Q: What does r2SCAN+U give for CsMnF4·2H2O (C2/c)?
A: The per-axis rms displacement of Cs atoms from equilibrium at 0 K is 0.051 angstrom, the per-axis rms displacement of Mn atoms from equilibrium at 0 K is 0.048 angstrom, the per-axis rms displacement of O atoms from equilibrium at 0 K is 0.077 angstrom, the per-axis rms displacement of H atoms from equilibrium at 0 K is 0.137 angstrom and the per-axis rms displacement of F atoms from equilibrium at 0 K is 0.074 angstrom.

Q: What does r2SCAN+U give for Li2MnF6 (P-3m1)?
A: The per-axis rms displacement of Li atoms from equilibrium at 0 K is 0.093 angstrom, the per-axis rms displacement of Mn atoms from equilibrium at 0 K is 0.038 angstrom and the per-axis rms displacement of F atoms from equilibrium at 0 K is 0.061 angstrom.

Task: estimate the r²SCAN result for scheelite-type RbIO4.
Answer: per-axis rms displacement of Rb atoms from equilibrium at 0 K 0.053 angstrom, per-axis rms displacement of I atoms from equilibrium at 0 K 0.042 angstrom and per-axis rms displacement of O atoms from equilibrium at 0 K 0.074 angstrom

Q: What does r²SCAN give for TiCr5Ga2 (P-4m2)?
A: The per-axis rms displacement of Ti atoms from equilibrium at 0 K is 0.043 angstrom, the per-axis rms displacement of Cr atoms from equilibrium at 0 K is 0.043 angstrom and the per-axis rms displacement of Ga atoms from equilibrium at 0 K is 0.039 angstrom.

Task: estimate the r2SCAN+U result for V2OF4 (C2/c).
Answer: per-axis rms displacement of V atoms from equilibrium at 0 K 0.039 angstrom, per-axis rms displacement of O atoms from equilibrium at 0 K 0.059 angstrom and per-axis rms displacement of F atoms from equilibrium at 0 K 0.060 angstrom

Task: estimate the r2SCAN+rVV10 result for NaSrAs (P-62m).
Answer: per-axis rms displacement of Na atoms from equilibrium at 0 K 0.067 angstrom, per-axis rms displacement of Sr atoms from equilibrium at 0 K 0.045 angstrom and per-axis rms displacement of As atoms from equilibrium at 0 K 0.045 angstrom

Q: What does r²SCAN give for K3TaF8 (P63mc)?
A: The per-axis rms displacement of K atoms from equilibrium at 0 K is 0.062 angstrom, the per-axis rms displacement of Ta atoms from equilibrium at 0 K is 0.035 angstrom and the per-axis rms displacement of F atoms from equilibrium at 0 K is 0.071 angstrom.

Task: estimate the r²SCAN result for Sm3MnGaS7 (P63).
Answer: per-axis rms displacement of Sm atoms from equilibrium at 0 K 0.037 angstrom, per-axis rms displacement of Mn atoms from equilibrium at 0 K 0.049 angstrom, per-axis rms displacement of Ga atoms from equilibrium at 0 K 0.042 angstrom and per-axis rms displacement of S atoms from equilibrium at 0 K 0.051 angstrom

Q: What does r2SCAN+rVV10 give for Na4La3CeS8 (R-3m)?
A: The per-axis rms displacement of Na atoms from equilibrium at 0 K is 0.074 angstrom, the per-axis rms displacement of La atoms from equilibrium at 0 K is 0.037 angstrom, the per-axis rms displacement of Ce atoms from equilibrium at 0 K is 0.037 angstrom and the per-axis rms displacement of S atoms from equilibrium at 0 K is 0.054 angstrom.

Task: estimate the r²SCAN result for Ta4Fe2N (Fd-3m).
Answer: per-axis rms displacement of Ta atoms from equilibrium at 0 K 0.027 angstrom, per-axis rms displacement of Fe atoms from equilibrium at 0 K 0.038 angstrom and per-axis rms displacement of N atoms from equilibrium at 0 K 0.048 angstrom

Q: What does r²SCAN give for DyZnPO (R-3m)?
A: The per-axis rms displacement of Dy atoms from equilibrium at 0 K is 0.031 angstrom, the per-axis rms displacement of Zn atoms from equilibrium at 0 K is 0.046 angstrom, the per-axis rms displacement of P atoms from equilibrium at 0 K is 0.047 angstrom and the per-axis rms displacement of O atoms from equilibrium at 0 K is 0.055 angstrom.

Q: What does r²SCAN give for hexagonal close-packed Zn?
A: The per-axis rms displacement of Zn atoms from equilibrium at 0 K is 0.050 angstrom.